Calculated properties

* FeTiO3 (space group P-31c): r2SCAN+U (remark: the magnetic order is undecided) magnetization M 0.00 Bohr magnetons per atom
* K2As (space group R-3m): HSE06 with spin-orbit coupling calculated bandgap 0.36 eV
* AuBS2 (space group Ibam): HSEsol calculated smallest direct gap 0.28 eV, calculated band gap with SOC 0.13 eV, density ρ 6.19 g cm⁻³, E_hull (compound itself excluded from the hull) 8 meV/atom
* NdTcB2O8 (space group P-1): r2SCAN+rVV10 (remark: with a line 100% as strong at 917 cm⁻¹) frequency of the most intense Raman mode above 50 cm⁻¹ 1007 1/cm
* ScHfAl4 (space group F-43m): DFT-r2SCAN magnetization M 0.00 Bohr magnetons per atom
* PtI3 (space group C2/c): DFT-HSE06 calculated smallest direct gap 1.01 eV
* Cs2As4O7 (space group C2): DFT-r2SCAN ΔH_f -1.46 eV atom⁻¹
* RbCdAs (space group P4/nmm): a learned potential energy above this phase of the lowest-lying other polymorph found by crystal structure prediction (both optimised with a machine-learned force field) 34 meV/atom
* LaYO3 (space group R3c), temperature: 300: Boltzmann equation in PET-MAD, on a structure that the potential relaxed and DFT didn't isotropic average of the lattice thermal conductivity κ_l at 300 K from MLP-based BTE calculations 6.98 W/mK, κ_L along the highest-κ_L direction (BTE, MLIP, 300 K) 7.30 W/mK, LTC in the most thermally resistive direction at 300 K from the phonon Boltzmann equation with MLIP force constants 6.33 W/mK, MLIP-based Boltzmann-transport lattice thermal conductivity anisotropy (highest/lowest direction) at 300 K 1.15, direction-averaged LTC in the isotopically pure limit at 300 K (MLP-based phonon BTE) 6.98 W/mK, average phonon broadening relative to mode frequency at 300 K from the BTE with a machine-learning force field 2.4 %
* Mg2BeN2 (space group Ibam): DFT-HSE06 ΔH_f -0.79 eV atom⁻¹
* Cs4AsI (space group Pmn21): r2SCAN+rVV10 density ρ 4.08 g cm⁻³, E_coh 2.16 eV atom⁻¹
* Zr6Fe17Ir6 (space group Fm-3m): DFT-r2SCAN V/N 15.0 Å^3/atom
* Cu2CdSnTe4 (space group I-4): DFT-HSE06 calculated bandgap 0.52 eV
* Th3TlN (space group Pm-3m): DFT-r2SCAN V/N 25.1 Å^3/atom
* Li5Ni13O18 (space group C2/m): r2SCAN+U ΔH_f -1.37 eV atom⁻¹
* Ti2NiAl4Si2 (space group I4/mmm): DFT-r2SCAN ΔH_f -0.41 eV atom⁻¹
* CeRhCu (space group Pnma): DFT-r2SCAN density ρ 9.27 g cm⁻³, E_hull (compound itself excluded from the hull) 19 meV/atom, E_coh 4.95 eV atom⁻¹, DOS at the Fermi level 0.92 per eV per atom
* LuCuGe (space group P63mc): DFT-r2SCAN shear modulus of elasticity 68 GPa, elastic modulus (E) 169 GPa
* Ti4MoAl4 (space group I4/mmm): DFT-r2SCAN V/N 16.0 Å^3/atom
* Cs2NiI6 (space group P63mc): r2SCAN+rVV10 density ρ 5.17 g cm⁻³, E_hull (compound itself excluded from the hull) 73 meV/atom, E_coh 2.55 eV atom⁻¹
* La2Pt3Pb2Bi2 (space group P3m1): r2SCAN+rVV10 V/N 26.8 Å^3/atom
* K2SrSnI6 (space group P21/m): DFT-r2SCAN density ρ 3.07 g cm⁻³, E_coh 2.83 eV atom⁻¹
* KOH·4H2O (space group Cmm2): DFT-r2SCAN ΔH_f -1.12 eV atom⁻¹
* Ca3Ni7B2 (space group R-3m): DFT-PBE shear modulus of elasticity 55 GPa, elastic modulus (E) 140 GPa